According to DD-PBE0 on HSE06 geometries, Cl on O's site next to a vacancy of O in monoclinic ZrO2 (P21/c) (charge 0, spin 1/2, on the O site with 3 Zr at a mean 2.09 Å and the O site with 3 Zr at a mean 2.09 Å, about C1 symmetry, nucleus: O with 4 Zr at 2.11 to 2.29 Å, 2.11 Å from the atom with the most spin) has an isotropic part of the ¹⁷O hyperfine tensor of 0.36 MHz, an axial component of the ¹⁷O hyperfine tensor, (A∥ − A_iso)/2 of -6.78 MHz, a ¹⁷O quadrupole coupling constant of -0.39 MHz and a Voronoi atomic spin population ρ of 0.074 electrons.
According to r2SCAN on HSE06 geometries, Sn on Hf's site next to interstitial O in monoclinic HfO2 (P21/c) (charge +1, spin 1/2, about C1 symmetry, nucleus: O with 3 Hf at 2.07 to 2.13 Å and 1 O at 2.18 Å, 2.18 Å from the atom with the most spin) (remark: in a test radical the isotropic part was over 25% off the all-electron value) has an isotropic part of the ¹⁷O hyperfine tensor of -42.9 MHz and an axial component of the ¹⁷O hyperfine tensor, (A∥ − A_iso)/2 of -36.6 MHz.
At the r2SCAN on HSE06 geometries level, vanadium substituting for Ti in tetragonal strontium titanate (I4/mcm) (charge -1, spin 1, about C1 symmetry, nucleus: O with 1 Ti at 1.92 Å, 1 V at 1.97 Å and 3 Sr at 2.66 to 2.84 Å, 1.97 Å from the atom with the most spin) (remark: some of the distortion may be the host's own; in a test radical the isotropic part was over 25% off the all-electron value) shows an isotropic part of the ¹⁷O hyperfine tensor of 2.62 MHz and an axial component of the ¹⁷O hyperfine tensor, (A∥ − A_iso)/2 of -1.26 MHz.
According to HSE06, O substituting for As adjacent to Be substituting for Ga (O_As–Be_Ga) in zinc-blende gallium arsenide (F-43m) (charge -1, spin 1/2, about Cs symmetry, nucleus: O with 1 Be at 1.62 Å and 2 Ga at 2.02 Å, part of the defect, 3.08 Å from the atom with the most spin) (remark: this charge is never the stable one) has an isotropic part of the ¹⁷O hyperfine tensor of -105 MHz, an axial component of the ¹⁷O hyperfine tensor, (A∥ − A_iso)/2 of -7.52 MHz, a ¹⁷O quadrupole coupling constant of 6.09 MHz, a quadrupole asymmetry parameter of 0.46, a Voronoi atomic spin population ρ of 0.082 electrons and an integrated s spin density inside the atomic PAW sphere of 0.012 electrons.
According to DD-PBE0 on HSE06 geometries, an O vacancy adjacent to Ga substituting for Al (V_O–Ga_Al) in theta-alumina (charge -1, spin 1/2, on the Al site with 4 O at a mean 1.77 Å and the O site with 3 Al at a mean 1.79 Å, about C1 symmetry, nucleus: O with 4 Al at 1.79 to 2.03 Å, 2.03 Å from the atom with the most spin) has an isotropic part of the ¹⁷O hyperfine tensor of -63.1 MHz, an axial component of the ¹⁷O hyperfine tensor, (A∥ − A_iso)/2 of -5.65 MHz, a ¹⁷O quadrupole coupling constant of -1.30 MHz and a Voronoi atomic spin population ρ of 0.053 electrons.
According to r2SCAN on HSE06 geometries, a La vacancy adjacent to F substituting for O (V_La–F_O) in A-lanthanum oxide (charge -3, spin 1/2, on the O site with 4 La at a mean 2.39 Å, about Cs symmetry, nucleus: O with 4 La at 2.33 to 2.43 Å, 2.43 Å from the atom with the most spin, mean of 2 alike) (remark: in a test radical the isotropic part was over 25% off the all-electron value) has an isotropic part of the ¹⁷O hyperfine tensor of -3.95 MHz and an axial component of the ¹⁷O hyperfine tensor, (A∥ − A_iso)/2 of -3.75 MHz.
According to r2SCAN on HSE06 geometries, an O vacancy adjacent to Ag substituting for Zn (V_O–Ag_Zn) in B4 zinc oxide (charge 0, spin 1/2, about Cs symmetry, nucleus: O with 4 Zn at 1.94 to 2.01 Å, 4.06 Å from the atom with the most spin, mean of 2 alike) (remark: this charge is never the stable one; in a test radical the isotropic part was over 25% off the all-electron value) has an isotropic part of the ¹⁷O hyperfine tensor of -12.3 MHz and an axial component of the ¹⁷O hyperfine tensor, (A∥ − A_iso)/2 of -4.46 MHz.
At the PBEsol on HSE06 geometries level, Bi substituting for Si (Bi_Si) in sinoite (disilicon dinitride oxide) (charge 0, spin 1/2, about C1 symmetry, nucleus: O with 1 Si at 1.63 Å and 1 Bi at 2.10 Å, with the most spin) shows an isotropic part of the ¹⁷O hyperfine tensor of -65.5 MHz, an axial component of the ¹⁷O hyperfine tensor, (A∥ − A_iso)/2 of -46.3 MHz and a Voronoi atomic spin population ρ of 0.271 electrons.